Calculated properties

crystal	space group	method	remark	result
Gd-Ru-Cu compound GdRuCu	Imma	r2SCAN	-	width of the photon-energy range with hyperbolic dispersion 0.00 eV; average imaginary part of the interband relative permittivity (800–2500 nm) 39
U$_2$C$_2$S	C2/c	r2SCAN	-	cell volume per atom 17.1 A^3/atom
W-Ni-Pt compound W$_2$Ni$_5$Pt$_5$	C2/m	r2SCAN	-	ε′(633 nm) -0.95; absorptive part ε$_2$ of the complex permittivity for 633 nm light 42
Na2AcPuO6	P21/c	r2SCAN+U	-	shortest Pu–O bond length 1.98 Å; shortest Na–O bond length 2.34 Å; shortest Ac–O bond length 2.43 Å
Ba3GdIrO6	R-3c	r2SCAN	-	5d orbital population per Ir atom (occupied states) 7.1; centre of gravity of the occupied Ir 5d states with respect to the top of the valence band -2.38 eV; 2p orbital population per O atom (occupied states) 5.1; centre of gravity of the occupied O 2p states with respect to the top of the valence band -3.25 eV
Nb-Pd-In compound NbPd$_4$In	C2/m	r2SCAN	metallic, and in good metals electrons carry most of the heat	bulk/shear modulus ratio 3.26; speed of sound (longitudinal) 4.73 km s⁻¹; v$_t$ 2.21 km s⁻¹; average acoustic velocity 2.48 km s⁻¹; Debye temperature (Θ$_D$) 293 K; minimum phonon thermal conductivity 0.80 W m-1 K-1
strontium lanthanum plutonium telluride Sr$_3$La$_2$PuTe$_6$	C2/m	r2SCAN+rVV10	-	magnetization M 0.00 μ_B/atom
CuCoMn4S8	F-43m	r2SCAN	-	imaginary part of the interband dielectric function at 3 eV 8.9; imaginary part of the interband dielectric function at 5 eV 5.2
C$_7$H$_9$ClN$_4$O$_4$S	P$\bar{1}$	r2SCAN+rVV10	-	effective mass of electrons 2.40 mₑ
TaBa$_3$As$_3$O	Pnma	r2SCAN	-	r²SCAN bandgap excluding SOC 1.36 eV
ScCo2Si4	Pnma	r2SCAN	-	DOS(E$_F$) 0.24 per eV per atom
PaHI$_6$	C2/m	r2SCAN+rVV10	-	theoretical min. direct gap 1.29 eV; theoretical band gap including spin-orbit coupling 1.12 eV
Na$_2$H$_4$Te$_2$O$_7$	P$\bar{1}$	r2SCAN	-	cell volume per atom 13.0 A^3/atom
Pr2Pd2Cd	P4/mbm	r2SCAN	-	maximum ρλ over the transport axes 18.9 ×10⁻¹⁶ Ω m²
tellurium	P6$_3$mc	r2SCAN shifted to the HSE06 gap+SOC	-	theoretical optical absorption onset relative to E$_g$ 0.07 eV; direct optical absorption onset E$_{onset}$ at 10 μm⁻¹ 0.58 eV; direct-transition absorption coefficient α(589 nm) 120 per μm; limiting efficiency of a 0.5-micrometre-thick solar cell based on the direct absorption spectrum 4.3 %
Bi1 Ga1 O6 W1	No. 163	r2SCAN	-	energy offset between the first and second valence bands 1.23 eV